DFT results

## ordered Mg0.4Zn0.6O [I-4m2, no. 119]
PET-OMAD-S+D3(BJ) (machine-learned potential) results
lowest optical phonon at the zone centre (negative if imaginary): 88.64 cm⁻¹
mean lattice thermal conductivity at 300 K: 25.95 W/(m K)
lattice thermal conductivity across the c axis at 300 K: 30.85 W/(m K)
mean lattice thermal conductivity at 300 K with a single isotope of each element: 27.70 W/(m K)

## gamma′-AlNi3
HSE06 hybrid DFT results
lowest optical phonon at the zone centre (negative if imaginary): 214.8 cm⁻¹